Calculated properties

Li2MgCdAs2 in P-4m2, No. 115 was studied in r²SCAN+SOC, where its valence split off energy equals 0.27 eV, its valence spin splitting equals 0.00 meV and its conduction spin splitting equals 0.00 meV.
Within r²SCAN+SOC, K3PoF in Pm-3m is found to have a valence split off energy of 2.19 eV, a valence spin splitting of 0.00 meV, a valence spin splitting coefficient α of 0.00 eV Å, a conduction spin splitting of 0.00 meV and a conduction spin splitting coefficient α of 0.00 eV Å.
Within r²SCAN+SOC, Sr2CaMgSe4 in P2/m is found to have a valence split off energy of 0.40 eV, a valence spin splitting of 0.00 meV, a valence spin splitting coefficient α of 0.00 eV Å, a conduction spin splitting of 0.00 meV and a conduction spin splitting coefficient α of 0.00 eV Å.
NaZn2AlTe4 in I-42m, No. 121 was studied in r²SCAN+SOC, where its valence split off energy equals 0.82 eV, its valence spin splitting equals 0.00 meV, its valence spin splitting coefficient α equals 0.14 eV Å, its conduction spin splitting equals 0.00 meV and its conduction spin splitting coefficient α equals 0.07 eV Å.
zinc indium telluride (ZnIn2Te4) in P-42m, No. 111 was studied in r²SCAN+SOC, where its valence split off energy equals 0.79 eV, its valence spin splitting equals 0.00 meV, its valence spin splitting coefficient α equals 0.14 eV Å, its conduction spin splitting equals 34 meV and its conduction spin splitting coefficient α equals 0.81 eV Å.
Within r²SCAN+SOC, half-Heusler LiMgP is found to have a valence split off energy of 0.052 eV, a valence spin splitting of 0.00 meV and a conduction spin splitting of 0.00 meV.
Within r²SCAN+SOC, NaCl-type strontium sulfide is found to have a valence split off energy of 0.10 eV, a valence spin splitting of 0.00 meV, a valence spin splitting coefficient α of 0.00 eV Å, a conduction spin splitting of 0.00 meV and a conduction spin splitting coefficient α of 0.00 eV Å.
Within r²SCAN+SOC, SnV2O7 in Pa-3, No. 205 is found to have a valence split off energy of 0.006 eV, a valence spin splitting of 0.00 meV, a valence spin splitting coefficient α of 0.00 eV Å, a conduction split off energy of 0.012 eV and a conduction spin splitting of 0.00 meV.
Within r²SCAN+SOC, KLi2AsSe4 in I-42m, No. 121 is found to have a valence split off energy of 0.21 eV, a valence spin splitting of 13 meV, a valence spin splitting coefficient α of 0.25 eV Å and a conduction spin splitting of 0.00 meV.
Within r²SCAN+SOC, Na3Y3HfSe8 in R-3m, No. 166 is found to have a valence split off energy of 0.44 eV, a valence spin splitting of 0.00 meV, a valence spin splitting coefficient α of 0.00 eV Å, a conduction split off energy of 0.080 eV and a conduction spin splitting of 0.00 meV.
In2SbP in I-42d was studied in r²SCAN+SOC, where its valence split off energy equals 0.42 eV, its valence spin splitting equals 1 meV, its valence spin splitting coefficient α equals 0.14 eV Å and its conduction spin splitting equals 0.00 meV.
Within r²SCAN+SOC, Na3NbSe4 in P-43m, No. 215 is found to have a valence split off energy of 0.17 eV, a valence spin splitting of 0.00 meV and a conduction spin splitting of 0.00 meV.
Within r²SCAN+SOC, YCuSe2 in C2/m, No. 12 is found to have a valence split off energy of 0.21 eV, a valence spin splitting of 0.00 meV, a valence spin splitting coefficient α of 0.00 eV Å, a conduction spin splitting of 0.00 meV and a conduction spin splitting coefficient α of 0.00 eV Å.
Within r²SCAN+SOC, Na2HfSeS2 in C2/m is found to have a valence split off energy of 0.30 eV, a valence spin splitting of 0.00 meV, a valence spin splitting coefficient α of 0.00 eV Å, a conduction spin splitting of 0.00 meV and a conduction spin splitting coefficient α of 0.00 eV Å.
Within r²SCAN+SOC, magnesium scandium selenide spinel is found to have a valence split off energy of 0.41 eV, a valence spin splitting of 0.00 meV, a valence spin splitting coefficient α of 0.00 eV Å, a conduction spin splitting of 0.00 meV and a conduction spin splitting coefficient α of 0.00 eV Å.
Within r²SCAN+SOC, Cu2GaBSe4 in I-4 is found to have a valence split off energy of 0.16 eV, a valence spin splitting of 25 meV, a valence spin splitting coefficient α of 0.33 eV Å and a conduction spin splitting of 0.00 meV.
Ca3MgS4 in P4/mmm, No. 123 was studied in r²SCAN+SOC, where its valence split off energy equals 0.090 eV, its valence spin splitting equals 0.00 meV, its valence spin splitting coefficient α equals 0.00 eV Å, its conduction spin splitting equals 0.00 meV and its conduction spin splitting coefficient α equals 0.00 eV Å.
LiAgIn2Te4 in I-42m, No. 121 was studied in r²SCAN+SOC, where its valence split off energy equals 0.68 eV, its valence spin splitting equals 0.00 meV, its valence spin splitting coefficient α equals 0.20 eV Å, its conduction spin splitting equals 0.00 meV and its conduction spin splitting coefficient α equals 0.21 eV Å.
chalcopyrite Ga2AsP was studied in r²SCAN+SOC, where its valence split off energy equals 0.21 eV, its valence spin splitting equals 0.00 meV and its conduction spin splitting equals 0.00 meV.
Within r²SCAN+SOC, wurtzite copper iodide is found to have a valence split off energy of 0.42 eV, a valence spin splitting of 0.00 meV and a conduction spin splitting of 0.00 meV.
Within r²SCAN+SOC, LiCaSb in Pnma, No. 62 is found to have a valence split off energy of 0.62 eV, a valence spin splitting of 0.00 meV, a valence spin splitting coefficient α of 0.00 eV Å, a conduction spin splitting of 0.00 meV and a conduction spin splitting coefficient α of 0.00 eV Å.
RbNaPdF6 in P312 was studied in r²SCAN+SOC, where its valence split off energy equals 0.21 eV, its valence spin splitting equals 6 meV and its conduction spin splitting equals 6 meV.
Within r²SCAN+SOC, Be2Si2AsP3 in C2, No. 5 is found to have a valence split off energy of 0.12 eV, a valence spin splitting of 1 meV, a valence spin splitting coefficient α of 0.14 eV Å and a conduction spin splitting of 0.00 meV.
Cu2ZnSiTe2S2 in C2, No. 5 was studied in r²SCAN+SOC, where its valence split off energy equals 0.23 eV, its valence spin splitting equals 33 meV, its valence spin splitting coefficient α equals 0.32 eV Å, its conduction spin splitting equals 0.00 meV and its conduction spin splitting coefficient α equals 0.27 eV Å.
Within r²SCAN+SOC, LiSrLaTeO6 in F-43m, No. 216 is found to have a valence split off energy of 0.018 eV, a valence spin splitting of 0.00 meV and a conduction spin splitting of 0.00 meV.
Within r²SCAN+SOC, MgIn2Te2Se2 in C2, No. 5 is found to have a valence split off energy of 0.61 eV, a valence spin splitting of 0.00 meV, a valence spin splitting coefficient α of 0.15 eV Å, a conduction spin splitting of 0.00 meV and a conduction spin splitting coefficient α of 0.14 eV Å.
Within r²SCAN+SOC, BaCu2Se2 in I4/mmm, No. 139 is found to have a valence split off energy of 0.18 eV, a valence spin splitting of 0.00 meV, a valence spin splitting coefficient α of 0.00 eV Å, a conduction spin splitting of 0.00 meV and a conduction spin splitting coefficient α of 0.00 eV Å.
Within r²SCAN+SOC, CsK2IrH6 in Fm-3m, No. 225 is found to have a valence split off energy of 0.61 eV, a valence spin splitting of 0.00 meV, a valence spin splitting coefficient α of 0.00 eV Å, a conduction spin splitting of 0.00 meV and a conduction spin splitting coefficient α of 0.00 eV Å.
Within r²SCAN+SOC, Ti2RuPdSb2 in I-42d, No. 122 is found to have a valence split off energy of 0.13 eV, a valence spin splitting of 0.00 meV and a conduction spin splitting of 0.00 meV.
CeRhSb in F-43m, No. 216 was studied in r²SCAN+SOC, where its valence split off energy equals 0.017 eV, its valence spin splitting equals 0.00 meV and its conduction spin splitting equals 3 meV.
LaY2ScS6 in R3, No. 146 was studied in r²SCAN+SOC, where its valence split off energy equals 0.10 eV, its valence spin splitting equals 0.00 meV, its valence spin splitting coefficient α equals 0.05 eV Å and its conduction spin splitting equals 3 meV.
Ca6Se5S in C2/m was studied in r²SCAN+SOC, where its valence split off energy equals 0.36 eV, its valence spin splitting equals 0.00 meV, its valence spin splitting coefficient α equals 0.00 eV Å, its conduction spin splitting equals 0.00 meV and its conduction spin splitting coefficient α equals 0.00 eV Å.